First-principles data

When La3YSc2O6 [C2/m] ([001] axis strained uniaxially by -0.5%) is calculated with DFT-r2SCAN, the largest Y–ligand distance in the first coordination shell is 2.138 Å and the average strain perpendicular to the loading direction is 0.183 %. We ran DFT-r2SCAN on YLu2Sc3Pd6 [Immm] ([001] axis strained uniaxially by -0.5%) and found that its largest Y–ligand distance in the first coordination shell is 2.957 Å and its average strain perpendicular to the loading direction is 0.174 %. When Y6AsP4Bi [C2/m] ([001] axis strained uniaxially by +0.8%) is calculated with DFT-r2SCAN, the largest Y–ligand distance in the first coordination shell is 3.041 Å and the average strain perpendicular to the loading direction is -0.191 %. We ran DFT-r2SCAN on α-YDS ([001] axis strained uniaxially by +0.5%) and found that its largest Y–ligand distance in the first coordination shell is 2.793 Å and its average strain perpendicular to the loading direction is -0.136 %.